1. Fe3 Pd13 (space group P4/mmm): r²SCAN maximum local magnetic moment 3.57 μ_B, magnetization 0.73 T, Fermi-level spin polarization magnitude 52 %, FM stabilisation energy against the most favourable competing order 9 meV per magnetic atom
2. Cu1 Ge1 Sc1(21-31) (space group P-62m): r²SCAN specific surface energy 1.6 J m⁻²
3. Cs2 Ge1 Te4 (space group Pnma): r²SCAN crystal density 4.84 g/cm^3, energy relative to competing phases 8 meV per atom, cohesive energy per atom 2.77 eV/atom; vs experimental value: Cs2 Ge1 Te4 (orthorhombic): density 5.06 g/cm³ (single crystal, X-ray density from lattice parameters)
4. Ba2 Se3 Zn1 (space group Pnma): r2SCAN+rVV10 crystal density 5.40 g/cm^3, energy relative to competing phases -16 meV per atom, cohesive energy per atom 4.25 eV/atom
5. Mn1 Rb2 Te2(010) (space group Ibam): r²SCAN ionization potential (IP) 3.6 eV
6. Ca3 O7 Sn2 (space group Cmc2_1): the study of doping limits (r2SCAN, against HSE06's band edges) n-type Fermi-level pinning position below the conduction band edge 0.08 eV, p-type doping limit relative to the valence band maximum 1.82 eV
7. C2 Ni1 Y1 (space group Amm2): r²SCAN average volume per atom 12 Å³/atom
8. Sc2Co2Al (space group Immm): r²SCAN particle elongation (Gibbs–Wulff construction) 1.04, flatness of the Wulff polyhedron 1.22, Wulff area fraction of the main facet family 42 %, mean specific surface energy of the Wulff polyhedron 1.70 J m⁻², ΔE_f (5 nm particle) -0.156 eV/atom, particle sphericity from the Wulff construction 0.95